DFT results

compound & space group & system & functional & remark & result \\
\hline
ordered Zr$_{0.75}$Ti$_{0.25}$Rh & P4/mmm, #123 & - & GGA-PBEsol & doubtful: the k-mesh, or the interpolation on it, may be too coarse & density of states within about 0.4 eV of the Fermi energy 1.027 states/eV per atom \\
SrMg$_{4}$Pd$_{2}$ intermetallic & P4$_{2}$/mnm, #136 & neutral missing palladium atom, 28 atoms/cell & HISS & - & density of states within about 0.4 eV of the Fermi energy 0.372 states/eV per atom \\
Ba2Pd6BAs & R-3m & P substituting for B, 1 in 4 & HSE06 & - & density of states within about 0.4 eV of the Fermi energy 0.388 states/eV per atom \\
hafnium titanium vanadium nitride Hf$_{2}$TiVN$_{4}$ & R$\bar{3}$m, #166 & nitrogen-site oxygen (next to 3 Hf and 3 V), with 25% oxygen & GGA-PBEsol & - & density of states within about 0.4 eV of the Fermi energy 0.500 states/eV per atom; electron spin polarization in an energy window around E$_{F}$ 12.82 %; M$_{tot}$ per cell 0.887 μB; largest on-site spin moment 0.739 μB \\
TiTaNb$_{6}$ intermetallic & Amm2, #38 & niobium-site zirconium (site 2 of 4), 1 in every 24 substituted & HSEsol & - & density of states within about 0.4 eV of the Fermi energy 1.077 states/eV per atom \\
ordered AlAs$_{0.5}$Sb$_{0.5}$ & Cm, #8 & antimony-site germanium (site 2 of 3), 1 in every 8 substituted & r²SCAN & - & density of states within about 0.4 eV of the Fermi energy 0.288 states/eV per atom \\
Hf2ZrC2 & R-3m & - & OFR2 & - & density of states within about 0.4 eV of the Fermi energy 0.487 states/eV per atom \\
Y$_{6}$GaSn$_{2}$ intermetallic & P$\bar{6}$2m, #189 & neutral gallium on the tin site, 27 atoms/cell & r2SCAN+rVV10 & - & density of states within about 0.4 eV of the Fermi energy 1.204 states/eV per atom \\
Hf$_{2}$Pd$_{3}$Ag intermetallic & P4mm, #99 & neutral missing silver atom, 24 atoms/cell & r2SCAN+SOC & - & density of states within about 0.4 eV of the Fermi energy 0.442 states/eV per atom \\
Hf9TiIn2 & P4/mmm & - & GGA-PBEsol & - & density of states within about 0.4 eV of the Fermi energy 1.051 states/eV per atom \\
ordered BaAg$_{2}$Sb$_{0.5}$As$_{1.5}$ & C222, #21 & - & r²SCAN & - & density of states within about 0.4 eV of the Fermi energy 0.288 states/eV per atom \\
PtCu3 & Pm-3m & - & BEEF-vdW & - & density of states within about 0.4 eV of the Fermi energy 0.439 states/eV per atom \\
Zr3VN4 & R-3m & Co substituting for V, 1 in 4 & GGA-PBEsol & doubtful & density of states within about 0.4 eV of the Fermi energy 0.445 states/eV per atom; M$_{tot}$ per cell 4.845 μB; largest on-site spin moment 2.075 μB \\
aluminum boride AlB$_{2}$ & P6/mmm, #191 & aluminum-site zinc, 1 in every 8 substituted & GGA-PBEsol & - & density of states within about 0.4 eV of the Fermi energy 0.127 states/eV per atom \\
Fe3Ni4Ga & I4/mmm & neutral Ga vacancy, 32-atom cell & GGA-PBEsol & - & density of states within about 0.4 eV of the Fermi energy 0.824 states/eV per atom; electron spin polarization in an energy window around E$_{F}$ -44.69 %; M$_{tot}$ per cell 38.77 μB; largest on-site spin moment 2.679 μB \\
Sr$_{2}$AuAg$_{3}$Al$_{4}$ intermetallic & P$\bar{4}$m2, #115 & neutral aluminum on the silver site (5-fold site), 30 atoms/cell & HSE06 & - & density of states within about 0.4 eV of the Fermi energy 0.377 states/eV per atom \\
calcium copper oxide CaCuO$_{2}$ & P4/mmm, #123 & calcium-site scandium, 1 in every 8 substituted & HSE06 & - & density of states within about 0.4 eV of the Fermi energy 0.127 states/eV per atom \\
MoNi8 & I4/mmm & neutral H interstitial, 27-atom cell & GGA-PBEsol & - & density of states within about 0.4 eV of the Fermi energy 1.177 states/eV per atom \\
strontium gold silicide SrAuSi & P3m1, #156 & - & WC & - & density of states within about 0.4 eV of the Fermi energy 0.546 states/eV per atom \\
chromium osmium sulfide Cr$_{3}$OsS$_{4}$ & P$\bar{1}$, #2 & - & r2SCAN+rVV10 & - & density of states within about 0.4 eV of the Fermi energy 0.490 states/eV per atom \\
UNi2P2 & I4/mmm & - & HSE06 & - & density of states within about 0.4 eV of the Fermi energy 0.352 states/eV per atom; electron spin polarization in an energy window around E$_{F}$ 16.71 %; largest on-site spin moment 2.035 μB \\
Co$_{6}$CuAu$_{11}$In$_{12}$ intermetallic & P31m, #157 & - & HSE06 & - & density of states within about 0.4 eV of the Fermi energy 0.242 states/eV per atom; largest on-site spin moment 2.013 μB \\
YAgIn$_{5}$ intermetallic & P4/mmm, #123 & indium-site cadmium (12-fold site), 1 in every 20 substituted & HSE12s & - & density of states within about 0.4 eV of the Fermi energy 0.364 states/eV per atom \\
Sc5Ir3 & P-1 & neutral H interstitial, 32-atom cell & r2SCAN+SOC & - & density of states within about 0.4 eV of the Fermi energy 0.633 states/eV per atom \\
Ba$_{2}$Ga$_{7}$Sn intermetallic & P$\bar{4}$m2, #115 & neutral missing barium atom, 30 atoms/cell & HISS & doubtful & density of states within about 0.4 eV of the Fermi energy 0.265 states/eV per atom \\
lanthanum nitride LaN$_{2}$ & I4/mmm, #139 & nitrogen-site carbon, with 6.25% carbon & LAK & - & density of states within about 0.4 eV of the Fermi energy 0.547 states/eV per atom \\
Mn$_{4}$AuSiC$_{2}$ & P$\bar{6}$m2, #187 & neutral silicon on the manganese site (site 1 of 2), 32 atoms/cell & HSE06 & - & density of states within about 0.4 eV of the Fermi energy 0.272 states/eV per atom; electron spin polarization in an energy window around E$_{F}$ -2.66 %; M$_{tot}$ per cell 44.58 μB; largest on-site spin moment 3.393 μB \\
gold indium antimonide Au$_{7}$In$_{6}$Sb$_{2}$ & P$\bar{3}$m1, #164 & - & r²SCAN & - & density of states within about 0.4 eV of the Fermi energy 0.363 states/eV per atom \\
Ca$_{8}$As$_{5}$Se & I$\bar{4}$, #82 & - & HISS & - & density of states within about 0.4 eV of the Fermi energy 0.420 states/eV per atom \\
hafnium niobium carbide Hf$_{4}$NbC$_{5}$ & I4/m, #87 & - & HISS & - & density of states within about 0.4 eV of the Fermi energy 0.142 states/eV per atom \\
tungsten molybdenum vanadium selenide WMo$_{2}$VSe$_{8}$ & P3m1, #156 & molybdenum-site bismuth (site 2 of 2), 1 in every 6 substituted & GGA-PBEsol & - & density of states within about 0.4 eV of the Fermi energy 0.254 states/eV per atom; electron spin polarization in an energy window around E$_{F}$ -13.08 %; M$_{tot}$ per cell 2.533 μB; largest on-site spin moment 1.134 μB \\
Mg2Rh5NiB2 & P4/mbm & neutral Ni vacancy, 40-atom cell & r2SCAN+rVV10 & - & density of states within about 0.4 eV of the Fermi energy 0.516 states/eV per atom; electron spin polarization in an energy window around E$_{F}$ -18.02 %; largest on-site spin moment 1.034 μB \\